When a surface Ga atom (bonded to 3 O, and to Cl of the adsorbate; 0.2 Å below the adsorbate-free surface's top heavy atom) beside intact adsorbed SiMe3Cl on pristine (010) facet of β-phase Ga₂O₃ (adsorbate coverage of 0.73 per nm²) is calculated with r2SCAN on r2SCAN+rVV10 geometries (remark: the surface is metastable, as it has a lower form; at best metastable, as a reacted form is lower), the Bader effective charge of gallium in the ground state is 1.82 e and the Bader charge on Ga in the core-hole state, including the charge of the hole is 2.18 e.
When the V_P-Mg_Ga associate in GaP (charge state -2) is calculated with r²SCAN, the Q_Ga (Bader, single atom at r = 2.3 Å from the defect centre) is 0.15 e, the Q_Ga (Bader, single atom at r = 2.5 Å from the defect centre) is 0.49 e, the Q_Ga (Bader, single atom at r = 2.6 Å from the defect centre) is 0.49 e, the 3-atom average of the P net atomic charge (Bader) at 3.1 Å from the defect center is -1.01 e, the 2-atom average of the P net atomic charge (Bader) at 3.7 Å from the defect center is -0.80 e and the 2-atom average of the P net atomic charge (Bader) at 3.9 Å from the defect center is -0.81 e.